* CdI$_2$, 2D sheet: DFT (PBE) ionization potential 6.41 eV
* Ga$_2$SeS, 2D sheet: HSE06@PBE (remark: doubtful) ionization potential 6.43 eV